Simulation summary

Zr$_4$TiC$_2$Se (No. 187)
functional: r2SCAN meta-GGA
formation energy: -0.92 eV per atom

strontium zinc oxide (SrZnO$_2$) (No. 63)
functional: HSE06 hybrid DFT
remark: doubtful: it includes the strain energy of another functional's geometry
formation energy: -2.15 eV per atom

Au$_8$In (No. 139)
functional: optB86b-vdW
remark: doubtful: it includes the strain energy of another functional's geometry
formation energy: -0.05 eV per atom

Sn7Ge4Si (P3m1)
functional: PET-OMat-S (machine-learned potential)
formation energy: 0.09 eV per atom

ReTa<sub>2</sub>S<sub>6</sub> (Cm)
functional: r²SCAN+D3(BJ)
formation energy: -1.17 eV per atom

TaMo$_3$Rh$_2$Co$_2$ (No. 42)
functional: r²SCAN+rVV10
remark: doubtful: it includes the strain energy of another functional's geometry
formation energy: -0.06 eV per atom

V$_2$W$_2$S$_7$Te (No. 156)
functional: rev-vdW-DF2
formation energy: -0.89 eV per atom

SnCdSe$_2$ (No. 156)
functional: HSE06 hybrid DFT
remark: doubtful: it includes the strain energy of another functional's geometry
formation energy: -0.38 eV per atom

Sn$_4$S$_2$SeTe (No. 160)
functional: GGA-PBEsol
formation energy: -0.40 eV per atom

Sn5S2SeTe2 (R-3m)
functional: GGA-PBEsol
remark: doubtful: it includes the strain energy of another functional's geometry
formation energy: -0.43 eV per atom

GaNbCN (No. 187)
functional: GGA-PBEsol
formation energy: -0.15 eV per atom

NiSeTe (No. 198)
functional: SCAN
remark: doubtful: it includes the strain energy of another functional's geometry
formation energy: -0.20 eV per atom

MgCu$_2$SiSSe$_3$ (No. 1), P1 ordering, 50% unlike pairs
functional: HSE06 hybrid DFT
formation energy: -0.71 eV per atom

Pb$_4$Zn$_4$Se$_7$Te (No. 156)
functional: r2SCAN meta-GGA
formation energy: -0.58 eV per atom

Ir$_2$Rh$_4$Al$_3$Sn$_3$ (No. 47)
functional: r²SCAN+SOC
remark: doubtful: it includes the strain energy of another functional's geometry
formation energy: -0.58 eV per atom

In$_5$AsSb$_4$ (No. 166)
functional: PET-MAD-S 1.6 (machine-learned potential)
formation energy: -0.06 eV per atom

KLiMnCl$_6$ (No. 149)
functional: r²SCAN+rVV10
formation energy: -1.66 eV per atom

Sr3ZrTi2O9 (P-3m1)
functional: GGA-PBEsol
formation energy: -3.31 eV per atom

Ga$_6$BAs$_7$ (No. 160)
functional: MS1
remark: doubtful: it includes the strain energy of another functional's geometry
formation energy: -0.23 eV per atom

Zr2N (I41/amd)
functional: r2SCAN meta-GGA
formation energy: -1.38 eV per atom

C$_{16}$H$_{10}$HgN$_4$S$_4$ (No. 5)
functional: rVV10
formation energy: -0.02 eV per atom

Sr$_2$Pt (No. 166)
functional: HSE06 hybrid DFT
remark: doubtful: it includes the strain energy of another functional's geometry
formation energy: -0.64 eV per atom

Sn2GeSi5 (Ima2)
functional: r2SCAN meta-GGA
formation energy: 0.13 eV per atom

PtNb$_2$Te$_6$ (No. 12)
functional: DFT-LDA
remark: doubtful: it includes the strain energy of another functional's geometry
formation energy: -0.43 eV per atom

Sn$_2$Ta$_2$SSe$_7$ (No. 156)
functional: HSE06+D3(BJ)
remark: doubtful: it includes the strain energy of another functional's geometry
formation energy: -0.63 eV per atom

Nb2MoO6 (P-31m), P-31m order with 33% unlike pairs
functional: optB88-vdW
remark: doubtful: it includes the strain energy of another functional's geometry
formation energy: -2.70 eV per atom

CsSnBiBr$_6$ (No. 149)
functional: HSE06 hybrid DFT
formation energy: -1.14 eV per atom

CuCdAlSe$_3$ (No. 8)
functional: MS2
formation energy: -0.60 eV per atom

Mg$_4$Pt$_2$PdCu (No. 166)
functional: GGA-PBEsol
formation energy: -0.62 eV per atom

gallium tantalate (GaTaO$_4$) (No. 1)
functional: HSE06 hybrid DFT
formation energy: -2.52 eV per atom

Ti$_2$Co$_2$Al (No. 71)
functional: DFT-LDA
formation energy: -0.51 eV per atom

Y$_3$Co$_2$Sn$_4$ (No. 174)
functional: GGA-PBEsol
formation energy: -0.61 eV per atom